Q: What does rev-vdW-DF2 give for the elementary step Ru(acac)2(CO)<sub>2</sub>* → Ru(acac)2(CO)* + CO* on Ru(0001) with 23.9 B nm⁻² preadsorbed (1.59 nm² cell, acac: acetylacetonate) (remark: the barrier may be too high, as the path starts above the reactants' lowest state; the saddle has no imaginary mode on a rigid slab; the surface itself rearranges; the search may have missed a lower arrangement of the layer)?
A: The stretched Ru-C bond length in the TS geometry (bond breaking) is 2.84 Å, the net adsorbate charge at the transition state from Bader analysis is -0.92 e and the zero-point energy correction to the forward activation energy is -0.03 eV.